[HSE12s] Al5 Ni4 Ru1 [#12]: DOS within ~0.2 eV of E_F = 0.324 states/eV per atom
[PBEsol] Fe2Ge, (110) film, about 11 Å thick, with Ru for the outermost Fe: DOS within ~0.2 eV of E_F = 0.915 states/eV per atom, spin polarisation in the vicinity of the Fermi level = -12.37 %, max. atomic spin moment m_s = 2.171 μ_B
[HSEsol] Ag3 Pt1, slab cut parallel to the (11-20) plane, ~8 Å slab cut parallel to {110} of the cubic parent structure, with Mg occupying the outermost Ag sites (remark: doubtful): DOS within ~0.2 eV of E_F = 0.320 states/eV per atom
[PBEsol+U+SOC] Ba2 Sr2 Zn1, slab cut parallel to the (001) plane, with a thickness of about 13 Å, orientation given in the ordered crystal's own axes: DOS within ~0.2 eV of E_F = 1.157 states/eV per atom
[r2SCAN+rVV10] VNi5 [Cmmm], (100) surface, 7.0 Å film: DOS within ~0.2 eV of E_F = 1.106 states/eV per atom
[r²SCAN] O6 Ru2 Zn1 [#136], (100)-oriented surface, thickness t = 9.1 Å: DOS within ~0.2 eV of E_F = 0.554 states/eV per atom
[HSE12s] Ag1 Al5 Co2 Cu2 [#8], (010)-oriented surface, thickness t = 4.0 Å: DOS within ~0.2 eV of E_F = 0.427 states/eV per atom
[PBEsol] Ni2 Sb1 Sn1 [#59], (100)-oriented surface, thickness t = 11.9 Å: DOS within ~0.2 eV of E_F = 0.590 states/eV per atom
[BLYP] V5Cr4Ni [P4/mmm], (110) surface, 8.2 Å film: DOS within ~0.2 eV of E_F = 1.119 states/eV per atom
[r2SCAN+SOC] Hf1 P2 Sc1 [#141]: DOS within ~0.2 eV of E_F = 0.323 states/eV per atom
[r2SCAN+D3(BJ)-ATM] LaYPt2 [Amm2]: DOS within ~0.2 eV of E_F = 0.646 states/eV per atom, average band velocity magnitude at E_F = 4.929 10⁵ m/s
[BEEF-vdW] N1 Rh1 Ti2 [#166], (11-20)-oriented surface, thickness t = 8.7 Å: DOS within ~0.2 eV of E_F = 0.871 states/eV per atom
[r2SCAN+SOC] Mo2 Nb1 Ta3 [#123], (110)-oriented surface, thickness t = 4.5 Å: DOS within ~0.2 eV of E_F = 1.244 states/eV per atom
[OFR2] In1 Pt3 Rh1 [#63], (001)-oriented surface, thickness t = 7.9 Å: DOS within ~0.2 eV of E_F = 1.108 states/eV per atom
[vdW-DF-cx] Mg2RhAl3 [P63/mmc], (10-10) surface, 13.6 Å film: DOS within ~0.2 eV of E_F = 0.415 states/eV per atom
[rVV10] Cu1 Sb2 U1 [#129]: DOS within ~0.2 eV of E_F = 1.299 states/eV per atom, spin polarisation in the vicinity of the Fermi level = 78.18 %, max. atomic spin moment m_s = 2.144 μ_B